HSE06 predicts that Ba2AlTaO6 (barium aluminum tantalate) [P63mc] has a calculated E_gap of 5.0 eV. r²SCAN+rVV10 predicts that CaPTe3 [R-3] has an average volume per atom of 33 Å^3/atom. r2SCAN predicts that CsNaWOF6 [Cmc21] has a net magnetic moment μ of 0.0 μ_B/atom. r²SCAN+rVV10 predicts that a (10-10)-oriented surface of NaSr3SbO6 [R-3c] has a surface formation energy of 1.5 J m⁻². r²SCAN+rVV10 predicts that Sn3As2 [R-3m] has a net magnetic moment μ of 0.0 μ_B/atom. r²SCAN, against HSE06's band edges predicts that a H interstitial in GaAl3O6 [Cm] has a formation energy of interstitial H⁺ with the Fermi level at the valence band maximum (H2 gas reference) of -1.85 eV. r2SCAN gives Zn5OS4 [P1] a net magnetic moment μ of 0.0 μ_B/atom. PBEsol gives AlTi2TaN4 [P63/mmc] a heat of formation of -1.5 eV per atom.